[a learned potential (on structures that it relaxed and DFT didn't)] Tl2PbHfSe4 (C2/c), ion: Tl, by: vacancy, directions: 1: ML-potential V_Tl hopping barrier E_mig for the easiest percolating pathway = 0.72 eV